Y3Zr3TaN8 (yttrium zirconium tantalum nitride) (space group R-3m), Nb replacing Zr, site fraction 1/12 | optB88-vdW (remark: doubtful: it includes the strain energy of another functional's geometry) | energy of substitution 1.46 eV
germanium disulphide (GeS2) (space group P4_2/nmc), In replacing Ge, site fraction 1/18 | r²SCAN+D3(BJ) (remark: doubtful) | net magnetic moment of the simulation cell (spin only) 1 Bohr magnetons
Y2Au2Pb intermetallic, (100) slab, thickness ≈ 8 Å, Cd substituted for the outermost Au | rev-vdW-DF2 | calculated VBM–CBM gap 0.00 eV
CaV2O5 (calcium vanadium oxide) (space group Cmcm) | r²SCAN+D3(BJ) (remark: doubtful) | CBM effective mass 3.31 m_e
RuIr (space group I41/amd) | r2SCAN | V/N 13.9 Å^3/atom
WCrFe intermetallic (space group Imma), Nb replacing W, site fraction 1/12 | SOGGA (remark: doubtful: it includes the strain energy of another functional's geometry) | energy of substitution -0.15 eV
Hf2Zr2V3Fe3W2 (space group R3m) | r2SCAN | calculated VBM–CBM gap 0.00 eV
Cs2NaTiF6 (cesium sodium titanium fluoride) (space group Fm-3m), (1 1 0) surface, d_slab = 9.3 Å | HSE06 | net spin moment 0.10 μB/atom
Sc3Pd2 intermetallic (space group P4/mmm), (1 0 1) surface, d_slab = 12.8 Å | HSE06 | near-Fermi-level density of states (DOS, window half-width ≈ 0.2 eV) 0.706 states/eV per atom
Cr2Ir3Rh9Pd2 intermetallic (space group Fmm2) | PET-OMat-S (machine-learned potential) | V/N 14.0 Å^3/atom
AlN (space group F-43m), Au substituting for Al, 1 in 16 | PBEsol+D3(BJ) | net magnetic moment of the simulation cell (spin only) 2 Bohr magnetons | largest on-site spin moment 0.511 Bohr magnetons
Au3Ga2Al intermetallic (space group Pmmn), (0 0 1) surface, d_slab = 15.7 Å | PBEsol | work function φ 4.31 eV
TaSnSe2 (space group P-6m2) | PBEsol | lowest zone-center optical phonon frequency (negative if imaginary) 29.82 1/cm
MgScCu2, (10-10) film, about 11 Å thick (on the ordered crystal's own axes), with Ag for the outermost Cu | r2SCAN | near-Fermi-level density of states (DOS, window half-width ≈ 0.2 eV) 0.687 states/eV per atom
Zr3O2 (zirconium oxide) (space group R-3c) | r2SCAN | calculated VBM–CBM gap 0.00 eV
Sr6RhSb2 (strontium rhodium antimonide) (space group P-62m) | HSE06 (remark: doubtful: it includes the strain energy of another functional's geometry) | formation energy from the elements -0.69 eV/atom
GaAl3P2As2 (space group Amm2), neutral P-on-Ga antisite, 32-atom cell | B1WC | calculated largest energy gap near the Fermi level 0.489 eV | calculated energy of the lowest unoccupied state relative to the highest occupied state 0.000 eV
SrB2C2 (space group P4/mbm) | PBEsol (remark: without LO-TO splitting) | ω_max(Γ) 1258 1/cm
SrAg6Sn2 intermetallic (space group P4/mmm), Pb replacing Ag (14-fold site), site fraction 1/24 | PBEsol | near-Fermi-level density of states (DOS, window half-width ≈ 0.4 eV) 0.304 states/eV per atom
BaAu4Bi intermetallic (space group F-43m), Ag replacing Au, site fraction 1/16 | optPBE-vdW (remark: doubtful: it includes the strain energy of another functional's geometry) | energy of substitution 0.11 eV
KNa3Ag2SbBi (space group Pm) | SevenNet-l3i5 (machine-learned potential) | Hill-averaged shear modulus G_H 8.17 GPa | Young's modulus (Voigt–Reuss–Hill average) 21.85 GPa | maximum zone-centre vibrational frequency of the computational cell 181.7 1/cm | enthalpy of mixing ΔH_mix from the Amm2 end members Na4Ag2SbBi and K4Ag2SbBi 17.17 meV atom⁻¹ | Poisson's ratio (Voigt–Reuss–Hill average) 0.338 | aggregate compressional wave velocity V_P 2.706 km s⁻¹
Sr2Mn2OSe2F2 (space group I4/mmm) | HSE06 | calculated largest energy gap near the Fermi level 2.712 eV | calculated energy of the lowest unoccupied state relative to the highest occupied state 2.712 eV | largest on-site spin moment 4.463 Bohr magnetons
HfSn3S7Se (space group R3m), neutral S vacancy defect (site 1 of 3), supercell size: 24 atoms | HSE06 | calculated largest energy gap near the Fermi level 0.544 eV | calculated energy of the lowest unoccupied state relative to the highest occupied state 0.544 eV
TlCdFBr2 (space group P21/m) | r²SCAN+rVV10 | V/N 26.9 Å^3/atom